Calculated properties

Calculations on tetragonal Rh₂LaP₂ (111) (P4/nmm, No. 129) with r2SCAN meta-GGA yield a surface formation energy of 1.08 J m-2.